Task: estimate the DD-RSH-CAM result for a substitutional Cr impurity at the Zn site (Cr_Zn) in Mg1 Se8 Zn7 (F4̄3m, cubic) (ordered alloy, Wyckoff position 4b, coordinated by 4 Se at an average distance of 2.47 Å) (remark: this method missed its lab check on levels).
Answer: zero-phonon energy for electron capture at a centre of charge +1 2.82 eV, reorganization energy for electron capture by the q = +1 defect 0.45 eV, average phonon energy for electron capture in charge state +1 25 meV, lower bound to the Huang-Rhys S factor for electron capture at a centre in charge state +1 17.7, classical activation energy for non-radiative electron capture by a centre of charge +1 3.17 eV and luminescence band maximum for radiative capture of an electron by the defect with charge +1 2.38 eV

Task: estimate the r2SCAN+rVV10 result for a loss peak (mostly the O-H stretch of weakly hydrogen-bonded OH bonded to Si; the 3rd highest in wavenumber of 3 such) in the infrared difference spectrum (after less before, reacting groups only, field normal to the surface, 20 cm-1 line width) of the step O-MoOCl3* + NH3 → O-MoOCl2(NH2)* + HCl (earlier: MoOCl4 binds at O-H and loses Cl as HCl) on α-cristobalite SiO₂(101) with a single-silanol density of 4.9 nm⁻² (1.6 nm² supercell) (remark: such values missed their lab check in r2SCAN+rVV10; the product may have lower forms).
Answer: harmonic frequency ω 3729 cm-1

Task: estimate the r2SCAN result for cleavage on the (010) plane of Cu3Sn (Pmmn) (D0a structure, axes b < c < a, cut between atomic planes 2.14 Å apart, with Cu and Sn outermost on both sides).
Answer: unrelaxed separation energy at an opening displacement of 0.15 Å 0.083 J/m², unrelaxed separation energy at an opening displacement of 0.3 Å 0.275 J/m², unrelaxed separation energy at an opening displacement of 0.45 Å 0.516 J/m², unrelaxed separation energy at an opening displacement of 0.53 Å 0.652 J/m², unrelaxed separation energy at an opening displacement of 0.6 Å 0.771 J/m² and unrelaxed separation energy at an opening displacement of 0.8 Å 1.093 J/m²

Task: estimate the PBEsol result for a single Ir adatom on Mo(100) (remark: the same calculation in r2SCAN+rVV10 missed its lab check on metal adatoms).
Answer: energy of adsorption from the free atom (negative for stable adsorption) -8.651 eV

Q: What does r2SCAN+rVV10//rev-vdW-DF2 give for the reaction Si2H6* → 2 SiH3* on Rh(111) precovered with 2.5 Me-amd per nm² (1.57 nm² cell, Me-amd: N,N'-dimethylacetamidinate) (remark: the same calculation in rev-vdW-DF2 missed its lab check on clean surfaces' barriers; a bond is so stretched that an adsorbate may be little more than its pieces; the path may rise further; only an estimate, as no saddle converged; the slab's lower magnetic state isn't used; further bonds break past the saddle)?
A: The reverse E_a relative to isolated adsorbed products is 5.27 eV.

Q: What does r2SCAN with HSE06 band edges give for a substitutional Pb impurity at the Mg site (Pb_Mg) in sellaite (MgF₂)?
A: The most positive stable charge state is 2 e and the lowest stable charge state q is -1 e.

Task: estimate the PBEsol result for diffusion of the F interstitial or interstitialcy along the (11-22) twin boundary in WC-type TaN (remark: not checked against measurements).
Answer: ΔE_seg (reference: same defect in bulk TaN, negative = segregation favored) -4.68 eV

Q: What does r2SCAN+rVV10//rev-vdW-DF2 give for the reaction cyclo[C(CH3)(NCH3)N(CH3)Si]* → SiC(CH3)(NCH3)2* on Ni/Si-terminated NiSi(010) (axes b < a < c) (remark: not checked against measurements; a bond is so stretched that an adsorbate may be little more than its pieces; the surface itself rearranges; a pose that displaces a surface atom is lower)?
A: The surface reaction energy ΔE, each adsorbate in its own cell is -0.11 eV.